First-principles data

Q: What does r2SCAN+D3(BJ)-ATM give for tetragonal ordered Ba0.5Sr0.5La2MgO5 in I422, #97?
A: The lowest q = 0 optical phonon frequency ν_opt (minus sign if imaginary) is 42.18 cm-1, the average ε_∞ is 4.167, the long-wavelength refractive index n_∞ averaged over polarisation directions is 2.041 and the linear birefringence (e-ray index minus o-ray index) is -0.096.

Q: What does HSE06 give for CaGa2Se4 in P-42m?
A: The lowest q = 0 optical phonon frequency ν_opt (minus sign if imaginary) is 66.02 cm-1.

Q: What does PET-OMat-S (machine-learned potential) give for rhombohedral Al4CoAs4Se in R3m, #160?
A: The lowest q = 0 optical phonon frequency ν_opt (minus sign if imaginary) is 44.03 cm-1.

Q: What does PBEsol give for ZrRuIr6 in P4/mmm?
A: The lowest q = 0 optical phonon frequency ν_opt (minus sign if imaginary) is 124.8 cm-1, the basal-plane ρ_e-ph at 300 K is 14.79 μΩ·cm, the phonon-limited resistivity along the c axis at 300 K is 14.23 μΩ·cm, the λ is 0.376 and the average distance an electron travels between collisions at 300 K is 5.890 nm.

Q: What does EAM (force field) give for Ti2MoNi in P4/mmm?
A: The lowest q = 0 optical phonon frequency ν_opt (minus sign if imaginary) is 151.3 cm-1.

Task: estimate the r2SCAN result for tetragonal CrHf4 in I4/m, #87 (lattice fixed to that of Ta4Cr).
Answer: lowest q = 0 optical phonon frequency ν_opt (minus sign if imaginary) 44.78 cm-1

Task: estimate the r2SCAN+D3(BJ) result for rhombohedral PtTe in R-3m, #166 (under biaxial strain of +1.6% in the (0001) plane, other dimensions fixed).
Answer: lowest q = 0 optical phonon frequency ν_opt (minus sign if imaginary) 84.43 cm-1

Task: estimate the r2SCAN result for rhombohedral ordered W0.5Mo0.5O3 in R3m, #160 (external pressure of 8 GPa).
Answer: lowest q = 0 optical phonon frequency ν_opt (minus sign if imaginary) -122.9 cm-1

Task: estimate the r2SCAN+D3(BJ)-ATM result for CdMgS2 in Pmn21 (-1.2% uniaxial strain along [001]).
Answer: lowest q = 0 optical phonon frequency ν_opt (minus sign if imaginary) 50.12 cm-1, average ε_∞ 4.517 and long-wavelength refractive index n_∞ averaged over polarisation directions 2.125

Q: What does PBEsol give for InAl7N5AsP2 in Pm (+1% uniaxial strain along [010])?
A: The lowest q = 0 optical phonon frequency ν_opt (minus sign if imaginary) is 68.56 cm-1.

Task: estimate the r2SCAN result for rhombohedral ordered Hg0.2Cd0.8Se0.2Te0.8 in R3m, #160 (biaxial ε_∥ = -0.75%, (0001) plane).
Answer: lowest q = 0 optical phonon frequency ν_opt (minus sign if imaginary) 17.61 cm-1

Q: What does PBEsol give for trigonal ordered LaAgSi0.5Sn0.5 in P3m1, #156?
A: The lowest q = 0 optical phonon frequency ν_opt (minus sign if imaginary) is 69.69 cm-1.

Q: What does PET-MAD-S 1.6 (machine-learned potential) give for half-Heusler SnPdZr (biaxial ε_∥ = +1%, (111) plane)?
A: The lowest q = 0 optical phonon frequency ν_opt (minus sign if imaginary) is 169.0 cm-1.

Q: What does LDA give for Li2Ba2PAs in P-6m2?
A: The lowest q = 0 optical phonon frequency ν_opt (minus sign if imaginary) is 63.85 cm-1.

Task: estimate the PET-OMat-S+D3(BJ) (machine-learned potential) result for tetragonal NaH2N in P-421m, #113.
Answer: lowest q = 0 optical phonon frequency ν_opt (minus sign if imaginary) 142.2 cm-1

Q: What does CHGNet 0.3.0+D3(BJ) (machine-learned potential) give for trigonal WZrBaO6 in P312, #149?
A: The lowest q = 0 optical phonon frequency ν_opt (minus sign if imaginary) is 75.47 cm-1.